First-principles data

c-elemental silicon, defect pair of a boron substitutional and a zinc substitutional, charge -1, C3v symmetry | DFT-r2SCAN | mean bond length d_B–Si from the defect B to its 3 nearest Si atoms (64-atom host supercell, 1×1×1 k-mesh) 2.039 angstrom | total spin magnetic moment 0 μ_B
single Rh adatom at an A-type step on Rh(111) with 50% Sn in the edge row, at every other site | transition-state theory on PBEsol (remark: the same calculation in r2SCAN+rVV10 missed its lab check on barriers; the added element's arrangement is assumed) | k_terrace per path for hopping (T = 25 °C) 1.1e+10 s⁻¹ | k_terrace per path for hopping (T = 100 °C) 3e+10 s⁻¹
the aqueous cleavage of the Si-N bond of Si(CH3)2(NH2)-NHSiH3 (a cluster model of SiCN) by HF, 3 further explicit waters, etchant at 1 mol/L, associative path | ωB97M-V/C-PCM//B3LYP-D4 (remark: this method missed its lab check; the change with temperature is unreliable; probably overstates the barrier, as another protonated group would leave first; ωB97M-V's Si-N barriers are far below those from measured etch rates) | log10 of the reaction rate per bond in 1/s from the Eyring equation at 80 °C with 1 M etchant 3.5
gas-phase reaction [ZnMeBr]2 → 2 ZnMeBr | ωB97M(2)//PBE0-D3(BJ) (remark: not checked against measurements) | reaction enthalpy for dissociation at 298 K 58.0 kJ/mol
non-crystalline InGaZnO₄, O atom (bonded to 1 In, 2 Ga and 1 Zn; 3.41 Å from the defect) at interstitial H (charge -1; as a hydroxyl; nearest metals Zn at 2.5 Å, Zn at 2.6 Å, In at 2.6 Å, In at 2.8 Å and Ga at 2.9 Å) | DFT-r2SCAN (remark: not checked against measurements; a learned potential made the glass; metals trap two of the electrons, and in HSE06 such forms are almost never as stable as charge +1; includes a lasting rearrangement of the glass; without the cell's charged background, about 0.2 eV higher per unit of positive charge; with the core hole its sign may differ) | initial-state ΔBE(O 1s) vs. the O mean in the defect-free film 0.38 eV | initial-state O 1s core-level binding energy shift relative to the same atom in the defect-free structure -0.04 eV
N₂O on hydroxylated α-cristobalite SiO₂(101) with 4.9 Q3 silanols per nm², coverage 0.61 per nm², intact | r2SCAN+rVV10 (remark: this method missed its lab check) | adsorption energy, defined as E(adsorbate/surface) − E(surface) − E(free adsorbate) -0.28 eV
β-Si3N4 (P63/m), interstitial C, net spin 0 μB at charge +4 and 1 μB at charge +3 | HISS (remark: an unsure charge correction; such barriers missed their lab check, and real ones can be far lower) | classical hole capture barrier at charge +3 from the configuration coordinate diagram 0.17 eV | activation barrier for capture of a hole at charge +3, Marcus model 0.15 eV
amorphous oxide with a metal composition of In:Ga:Zn = 1:3:6, Ga atom (with a share of the trapped electrons; neighbours O at 1.84, 1.86 and 1.89 Å; nearest metal Ga at 2.74 Å; 1.43 Å from the defect) at an O vacancy (charge 0; the missing O was bonded to 2 Ga and 2 Zn; nearest metals Ga at 1.4 Å, Ga at 1.6 Å, Zn at 2.1 Å, Zn at 2.5 Å and Zn at 3.3 Å) | HSE06 on r2SCAN geometries (remark: such values missed their lab check; a learned potential made the glass) | ⁷¹Ga NMR quadrupolar coupling parameter C_Q -5.7 MHz | η (EFG) 0.82
aqueous cleavage of the Al-O bond of Al(OH)2(H2O)-OSi(OH)3 (a cluster model of a silicate of Al) by HF2⁻ with NH4⁺, 3 further explicit waters, etchant at 1 mol/L, its parts already together, a path on which the metal first binds the new group | r2SCAN-D4/SMD//B3LYP-D4 (remark: this method missed its lab check; includes the metal's uptake of water; the metal may hold too few waters; forms with a further bridge, which can be much lower, were left out) | free-energy change from the separated reactants to the third intermediate at 25 °C (scissile bond intact, incoming non-water group coordinated to the metal) -53.9 kJ/mol | free energy of the product complex with respect to the isolated reactants at 25 °C -65.0 kJ/mol
gaseous Rh(EtCp)2, name: bis(ethylcyclopentadienyl)rhodium | binary-encounter-Bethe (BEB) theory on Hartree-Fock orbitals with an ωB97M-V threshold (remark: not checked against measurements; Hartree-Fock's electronic state may differ from DFT's) | total electron impact ionisation cross-section at 8 eV 0.778 Å² | total electron impact ionisation cross-section at 10 eV 1.83 Å² | total electron impact ionisation cross-section at 12 eV 3.49 Å² | total electron impact ionisation cross-section at 15 eV 6.79 Å² | total electron impact ionisation cross-section at 20 eV 14.4 Å² | total electron impact ionisation cross-section at 30 eV 25.9 Å²
unsupported (111) nanosheet comprising 5 cationic layers of orthorhombic Pca21-ZrO₂, polar axis c, with 1 H2O taken up on each face per 46 Å² cell | r2SCAN+rVV10 (remark: not checked against measurements; it may have no barrier to the lower form; sensitive to the arrangement of H; only metastable; the k-mesh can miss a band edge) | ionisation energy of the positively polarised face 5.69 eV | IE of the P⁻ face 7.24 eV | depth of the conduction band minimum below the vacuum level of the positive polar face 2.36 eV | electron affinity of the negative polar surface 3.91 eV | calculated band gap (counting any surface states) 3.3 eV
surface reaction CCN* → C2* + N* on the Si-terminated IrSi(011) surface (axes b < a < c) | harmonic transition-state theory on RPBE//rev-vdW-DF2 (remark: a much lower path may exist) | log10(k1/s⁻¹), forward step, T = 200 °C -16.6 | log10(k1/s⁻¹), forward step, T = 300 °C -11.5 | log10(k1/s⁻¹), forward step, T = 400 °C -7.8 | log₁₀(k_−1/s⁻¹), reverse step, per site with θ = 1 for each reacting adsorbate, T = 300 °C 1.1
zinc blende Ge₀.₅Si₀.₅, strontium atom occupying a silicon lattice site | DD-RSH-CAM | closest strontium–germanium distance, charge state -2 2.81 angstrom | Sr off-site displacement, q = -2 1.21 angstrom
AlHF* → AlF* + H* on W(110) | rev-vdW-DF2 (remark: this method missed its lab check) | forward activation barrier from the adsorbed reactant 0.06 eV
TiB2 (P6/mmm), dissolved Ni, rich limits set by the pure elements or spontaneous vacancies, ignoring other compounds | optB86b-vdW on r2SCAN geometries (remark: the same calculation in r2SCAN missed its lab check; may not be converged with the cell's size; this route is in doubt) | activation energy for Ti-vacancy-mediated diffusion at equilibrium under Ti-rich conditions, referenced to the most stable site 13.11 eV | equilibrium activation energy Q for diffusion via Ti vacancies in the B-rich limit, measured from its lowest-energy site 6.60 eV
reaction Me-amd* → CH3NC(CH3)NCH2* + H* on Ru(0001), Me-amd: N,N'-dimethylacetamidinate | r2SCAN+rVV10//rev-vdW-DF2 (remark: not checked against measurements) | energy change of the surface reaction, each species adsorbed on its own -0.42 eV
amorphous InGaO_x (In/Ga = 1/2), Ga atom (bonded to 5 O at 1.86 to 2.03 Å), defect-free, quenched sample 2 | LAK on r2SCAN geometries (remark: such values missed their lab check; a learned potential made the glass) | ⁷¹Ga NMR quadrupolar coupling parameter C_Q -8.0 MHz
hydroxylated (1̄11) face of monoclinic-phase HfO₂ bearing 2.3 terminal and 2.3 bridging OH groups per square nanometer, Cl atom (bonded to Al) of intact adsorbed AlCl3, coverage 0.76 per nm² | r2SCAN+rVV10 | r(Cl-Al) 2.18 angstrom | vertical position with respect to the top non-H surface atom prior to adsorption 2.8 angstrom
isolated neutral Lu–Au atom pair, lowest electronic state found, spin-unrestricted | scalar-relativistic Hartree-Fock (remark: unlike r2SCAN's) | net number of unpaired electrons at 0.45 Å 0.00 | net number of unpaired electrons at 0.6 Å 2 | net number of unpaired electrons at 0.7 Å 4 | net number of unpaired electrons at 1.6 Å 2
Hf₂Ag (#139), r2SCAN structure | PBEsol + Boltzmann transport with a constant mean free path (remark: not checked against measurements) | [ρ(B) − ρ(0)]/ρ(0) (orbital, B ⊥ J, mean of three axes, Bλ = 100 T nm) 0.58 % | [ρ(B) − ρ(0)]/ρ(0) (orbital, B ⊥ J, mean of three axes, Bλ = 1000 T nm) 26 % | orbital Δρ∥/ρ0 averaged over three axes at Bℓ = 100 T·nm 0.56 % | orbital Δρ∥/ρ0 averaged over three axes at Bℓ = 1000 T·nm 20 %
α-Al2O3 (R-3c), C on O's site, charge -2, atom: C with 5 Al at 1.88 to 2.00 Å, part of the defect | HSE06 ΔSCF on r2SCAN geometries (remark: such values missed their lab check) | ΔEB(C 1s) relative to C_Al (q = +1) -13.14 eV
amorphous oxide with a metal composition of In:Ga:Zn = 4:1:1, In atom (bonded to 6 O at 2.11 to 2.42 Å), defect-free, quenched sample 4 | LAK on r2SCAN geometries (remark: such values missed their lab check, which had only other elements; a learned potential made the glass) | ¹¹⁵In quadrupolar coupling constant C_Q -98 MHz
clean Mo(110) surface, O atom (in CO; bonded to C, and to Mo of the surface) of reacted COS (split into CO (on Mo) and S (on Mo)), coverage 0.89 per nm² | r2SCAN on r2SCAN+rVV10 geometries (remark: other products may be lower) | Bader charge on O in the ground state -1.18 e | final-state Bader charge of O, including the core-hole charge -0.78 e | Bader electrons gained by the adsorbate upon core-hole creation (overestimates the charge transfer) 0.91
gas-phase reaction ZnH(SH) → Zn + H2S | PBE0-D3(BJ) | size of the imaginary frequency along the reaction coordinate at the transition state 893 cm⁻¹ | Zn-H distance of the breaking bond at the TS 1.624 angstrom | Zn-S distance of the breaking bond at the TS 2.422 angstrom | d(S-H) of the forming bond in the transition state 2.077 angstrom
H occupying an interstitial site at the (131) twin boundary of C54-structured TiSi₂, 1.37 solute atoms per nm², with a the shortest axis and c the longest | DFT-r2SCAN (remark: not checked against measurements) | minimum E_seg with respect to an equivalent bulk TiSi₂ site (negative if bound) -0.27 eV
cleavage of the CF₃CH₂–CH₃ bond in gas-phase CF₃CH₂CH₃, parent molecule: 1,1,1-trifluoropropane | r2SCAN-D4//ωB97X-D3(BJ) (remark: not checked against measurements) | bond dissociation energy (BDE) at 0 K 3.60 eV
gaseous BCl2(OSiMe3), name: dichloro(trimethylsiloxy)borane | B2GP-PLYP-D3(BJ)//ωB97X-D3(BJ) (remark: not checked against measurements) | VIE 10.79 eV | adiabatic ionisation potential (AIP) 9.69 eV
reaction Al(iPr-amd)(CH3)2* → Al(iPr-amd)(CH3)* + CH3* on Al-terminated θ-CuAl2(001), iPr-amd: N,N'-diisopropylacetamidinate | rev-vdW-DF2 (remark: this method missed its lab check; the barrier may be too low, as DFT didn't follow the whole path) | forward activation barrier from the adsorbed reactant 0.32 eV | ETS relative to the gas-phase reactant -0.67 eV
ferroelectric orthorhombic (Pca2_1) ZrO₂ with 1.56% uncompensated oxygen vacancies (per O site), (001) film at 0% biaxial strain, Zr32O63 cell | r2SCAN+rVV10 | mean Born charge of zirconium 5.34 e | mean Born charge of oxygen -2.71 e
Pt(OH)₃(H₂O)⁻ (aq), square planar, singlet | ωB97M-V/SMD//B3LYP-D4 with no outer waters | IAO charge on Pt 0.81 e | mean IAO charge of the hydroxo ligands -0.66 e | intrinsic atomic orbital (IAO) charge of the aqua ligand 0.17 e | intrinsic atomic orbital (IAO) charge of the most positive hydrogen 0.442 e
zirconium-doped wurtzite AlN (6.25% of the cation sites) with 2.08% compensating cation vacancies, (0001) film at 0% biaxial strain, one quasi-random Al44Zr3N48 cell | r2SCAN+rVV10 | theoretical density 3.467 g/cm3 | effective polar phonon frequency for E ⊥ c 653 cm⁻¹ | effective frequency of polar phonons polarised along c 521 cm⁻¹
substitutional nitrogen impurity (N_O) in an amorphous oxide of Ga and Zn in the atomic ratio 5:1, at an O site originally bonded to Ga at 1.81 Å, Ga at 1.87 Å, Ga at 1.96 Å | DFT-HSE06 (remark: a learned potential made the glass; not checked against measurements, and a related check on crystals missed; one site in one model) | ΔE for filling V_O with ½N₂ (q = 0 → -1, EF = E_CBM, negative if favorable) -0.30 eV | ΔE for filling V_O with ½N₂ (q = +2 → -1, EF = E_CBM, negative if favorable) -2.00 eV